| compound | symmetry | case | theory | work function [eV] |
|---|---|---|---|---|
| (110) Ir4Ru surface | I4/m | 12.8 Å thin film | hybrid DFT (HSE06) | 5.0 |